r²SCAN run on CoCO3 (space group R-3c) finished: c66 = 73.6 GPa